Simulation summary

reaction Ta((CH3)3CN)(NH)* → Ta((CH3)3CN)* + NH* on N-terminated ε-TaN(10-11) by RPBE//rev-vdW-DF2 (remark: this method puts whole depositions too far uphill) => ΔE of reaction with adsorbates at infinite separation 0.43 eV
dissociation of adsorbed cyclo[CH$_{2}$CH$_{2}$CH$_{2}$CH$_{2}$CH$_{2}$CH$_{2}$CH$_{2}$CH$_{2}$] into cyclo[CH$_{2}$CH$_{2}$CH$_{2}$CH$_{2}$CH$_{2}$CH$_{2}$CH$_{2}$CH]* and H* on Ru(0001) by RPBE//rev-vdW-DF2 (remark: not checked against measurements) => ΔE of reaction with adsorbates at infinite separation 0.37 eV
Si(100)-(2×1), with one F on each dimer atom, etch step (*Ge)(*Si)(*SiF)SiF + F2(g) → (*Ge)(*Si)SiF2 + *SiF2 (F2 breaking the Si-Si dimer bond; Ge in place of one of the site's Si neighbours), 1.18 nm² cell by RPBE//r²SCAN+rVV10 (remark: not checked against measurements) => ΔE from the separated reactants to the product -7.26 eV
dissociation of adsorbed Rh(CH$_{3}$C(O)CHC(CH$_{2}$)O)(C$_{2}$H$_{4}$)$_{2}$ into adsorbed Rh(C$_{2}$H$_{4}$)$_{2}$ and adsorbed CH$_{3}$C(O)CHC(CH$_{2}$)O on Rh(211) by r²SCAN+rVV10//rev-vdW-DF2 (remark: this method puts whole depositions too far uphill; a pose with a barely broken bond is lower; the slab's lower magnetic state isn't used) => ΔE of reaction with adsorbates at infinite separation -0.24 eV
NiSi(010) (bare, space group Pnma, shortest axis b), reaction MoCl5 → MoCl4* + Cl*, lateral cell area: 1.13 nm² by RPBE//r²SCAN+rVV10 (remark: not checked against measurements; the slab has a lower form) => reaction energy from the separated reactants to the adsorbed products -2.62 eV
elementary step Al(CH$_{3}$)$_{2}$Cl* + TiBr$_{4}$* → Al(CH$_{3}$)$_{2}$BrCl* + TiBr$_{3}$* on Al-terminated Al$_{3}$Ti(110) by optB88-vdW//rev-vdW-DF2 (remark: this method puts whole depositions too far uphill; an adsorbate has partly split; the program warned about an electronic state) => ΔE of reaction with adsorbates at infinite separation 0.00 eV
reaction acac* → CH3CCHC(CH3)O* + O* on Si-terminated CoSi2(111), acac: acetylacetonate by r²SCAN+rVV10//rev-vdW-DF2 (remark: not checked against measurements) => ΔE of reaction with adsorbates at infinite separation -0.12 eV
reaction Al(N(CH3)3)* → Al* + N(CH3)3* on Al-terminated γ-TiAl(110) by rev-vdW-DF2 (remark: this method puts whole depositions too far uphill) => ΔE of reaction with adsorbates at infinite separation 0.25 eV
amorphous SiO$_{2}$ containing one OH for every six silicon atoms (simulated as Si$_{36}$O$_{75}$H$_{6}$), reaction Si-OH + H2 → Si-H + H2O of one molecule with one Si-OH bond, minimum encountered when sampling such bonds by r²SCAN on r²SCAN+rVV10 geometries (remark: the same calculation in r2SCAN+rVV10 missed its lab check on reaction energies; the glass is a bond-switching model) => reaction energy ΔE (from the isolated molecule and bare glass, byproduct released as gas, negative if favorable) 0.93 eV
amorphous SiO$_{2}$ film surface with an areal OH density of 4.1/nm², reaction O-[C5H13O2Si]* + HfCl4 → O-HfCl3* + [C5H13O2Si]Cl at a full inhibitor layer of trimethoxy(propyl)silane (bound by Si(nPr)(OMe)3 + H* → SiC5H13O2* + CH4O; 2.8 per nm²), less one molecule per cell,, lateral cell area: 1.45 nm² by HSE06-D3(BJ)//r²SCAN+rVV10 (remark: not checked against measurements; one patch of a glass that a learned potential made; the separated products may be too high; the slab has a lower form) => ΔE$_{rxn}$ (separated reactants → separated products) -0.16 eV
SiH$_{4}$(a) → SiH$_{3}$(a) + H(a) on the Mo(110) surface with a preadsorbed silicon density of 10.7 atoms/nm², simulation cell of 1.12 nm² in the surface plane by r²SCAN+rVV10//rev-vdW-DF2 (remark: not checked against measurements) => ΔE of reaction with adsorbates at infinite separation -1.26 eV
CH$_{3}$N* → CH$_{3}$* + N* on the Al-terminated θ-CuAl$_{2}$(001) surface by optB88-vdW//rev-vdW-DF2 (remark: not checked against measurements) => ΔE of reaction with adsorbates at infinite separation -0.23 eV